compound, space group, functional, polycrystalline transverse sound velocity [km/s], Debye temperature from elastic constants [K]
Pt3Zn2La, "Cmmm, orthorhombic", SevenNet-l3i5 (machine-learned potential), 1.706, 216.2
luzonite-type Ga3InN4, -, DFT (PBE), 3.711, 525.9
Cd6Zn4S6TeSe3, P1, Stillinger-Weber (force field), 2.604, 297.9
Al4Ga2InScP8, "Pm, monoclinic", GFN1-xTB (tight binding), 2.932, 349.1
Nb2Ta2P3N, "C2, monoclinic", PET-MAD-S 1.6 (machine-learned potential), 3.729, 503.1
Ga4ScAlN6, Cm, MACE-MPA-0 (machine-learned potential), 4.105, 595.1
ZnHg4CdSe3Te3, "Cm, monoclinic", Stillinger-Weber (force field), 1.604, 172.6
Si3Ge5, "P-43m, cubic", GFN1-xTB (tight binding), 3.088, 358.1
Al4PAs3, "Pmm2, orthorhombic", PET-OMAD-S (machine-learned potential), 3.310, 390.3
Si3Sn2C, P321, SevenNet-l3i5 (machine-learned potential), 2.145, 260.9
Bi4ZnMgO12, "Pm, monoclinic", MACE-MPA-0 (machine-learned potential), 2.510, 344.1
PbSn4GeTe6, "C2/m, monoclinic", PET-OMat-S (machine-learned potential), 1.811, 188.0
ZnCuS4, "P21/c, monoclinic", DFT (PBEsol), 3.193, 419.2
Ni4PtFe5, "P4/mmm, tetragonal", DFT (PBEsol), 3.225, 476.1
Cd3ZnS3Se, "Amm2, orthorhombic", MACE-MPA-0 (machine-learned potential), 1.891, 214.9
Ga3AlBe2O8, "Pm, monoclinic", MACE-MPA-0 (machine-learned potential), 3.739, 554.8
Zn9SnMg2O12, "P31m, trigonal", MACE-MPA-0 (machine-learned potential), 2.196, 315.7
InAlMg4B12, "Immm, orthorhombic", PET-OMAD-S (machine-learned potential), 4.817, 753.3
Ni4Pt6CoFe, "I4/mmm, tetragonal", MACE-MPA-0 (machine-learned potential), 2.350, 328.7
Ba3TiNb2O9, P-3m1, SevenNet-l3i5 (machine-learned potential), 3.556, 489.9
SnIn2Au2Sb, "Amm2, orthorhombic", MACE-MPA-0 (machine-learned potential), 1.001, 114.5
InB2N3, "Cmc21, orthorhombic", PET-MAD-S 1.6 (machine-learned potential), 5.505, 904.6
CrKRbCsF6, "F-43m, cubic", PBEsol+U, 1.536, 199.5
Li6Sb2Se3S3, "P1, triclinic", PET-OMat-S (machine-learned potential), 2.274, 265.4